Simulation summary

| crystal | case | theory | remark | d_min(O_ads···H_surf), nonbonded [angstrom] | maximum adsorption-induced O–O bond length change [angstrom] |
|---|---|---|---|---|---|
| O2 adsorbed on low-cristobalite SiO2(101) with a surface OCH3 density of 4.9 nm⁻² | not dissociated, surface concentration 0.61E14 cm-2 | r²SCAN+rVV10 | at best metastable, as a reacted form is lower in r2SCAN+rVV10 | 2.61 | 0.001 |